DFT results

free-standing (01-12)-cut membrane of corundum-structured Al2O3 (R-3c) comprising 8 cationic layers, indexed on a 4.8 × 4.8 × 13.0 Å cell, with 3 H2O taken up on each face per 24 Å² cell
functional: one-shot HSE06 on r2SCAN+rVV10 orbitals and geometries
remark: not checked against measurements
total energy minus the energies of α-phase bulk (corundum, R-3c) and isolated H2O at 0 K: -78.8 meV per cation